An O atom (bonded to 3 In; 3.23 Å from the defect) at an O vacancy holding one H (charge -1; as H on metal; the missing O was bonded to 2 In, 1 Ga and 1 Zn; nearest metals Zn at 2.1 Å, Ga at 2.2 Å, In at 2.6 Å, Ga at 3.2 Å and In at 3.2 Å) in InGaZnO4 (amorphous, low density, 4.75 g/cm³) was studied in HSE06 on r2SCAN geometries (remark: such values missed their lab check; a learned potential made the glass; it may ionize in a larger cell; metals trap two of the electrons, and in HSE06 such forms are almost never as stable as charge +1; includes a lasting rearrangement of the glass), where its electric quadrupole coupling constant C_Q of the O-17 nucleus equals 5.29 MHz.